First-principles data

## Cu_i in amorphous Nb₂O₅, charge +2 e, most stable site in each amorphous cell, cell-averaged
r²SCAN results
remark: a learned potential made the glass
Bader charge of Cu: 1.26 e
net spin moment: 1 μB